First-principles data

monoclinic Fe(AsF3)2(AsF6)2 (P21/c) was studied in r2SCAN+U+rVV10, where its net magnetic moment equals 0.17 μB per atom. orthorhombic potassium uranium chloride (K2UCl5) (Pnma) was studied in r2SCAN+U, where its net magnetic moment equals 0.38 μB per atom. orthorhombic barium iron nickel nitride (Ba2FeNi2N2) (Cmce) was studied in DFT-r2SCAN, where its net magnetic moment equals 0.00 μB per atom. Within DFT-r2SCAN, hexagonal molybdenum manganese silicide (MoMnSi) (P-62m) is found to have a net magnetic moment of 0.32 μB per atom. hexagonal strontium cobalt copper phosphide (Sr2CoCuP2) (P-6m2) was studied in DFT-r2SCAN, where its net magnetic moment equals 0.00 μB per atom. Within DFT-r2SCAN, monoclinic Hf-V-In compound Hf4V2In5 (P2/m) is found to have a net magnetic moment of 0.00 μB per atom. Within DFT-r2SCAN, rhombohedral europium platinum hydride (EuPtH6) (R-3m) is found to have a net magnetic moment of 0.88 μB per atom. Within r2SCAN+U+rVV10, RbCrH2F6 (C2/c) is found to have a net magnetic moment of 0.30 μB per atom.